DFT results

compound	system	method	remark	result
clean Ni(111) surface after uptake of 1.6 Cl atoms/nm²	lateral cell area of 0.62 nm²	r2SCAN+rVV10	from a provisional projection	average ICOHP(Cl–Ni) (added Cl at fcc site, bound to 3 Ni) -1.54 eV; average Cl-Ni bond order (ICOBI) for added Cl at an fcc hollow site bonded to 3 Ni 0.22
initially clean NiO(100) with 0.7 nm⁻² of O replaced, each by 2 Cl	lateral cell area of 1.38 nm²	r2SCAN+rVV10	from a provisional projection	arithmetic mean of the Cl-Ni ICOHP over added Cl atoms bonded to 4 Ni -1.35 eV; ICOBI_avg (Cl–Ni) for added Cl with 4 Cl–Ni bonds 0.19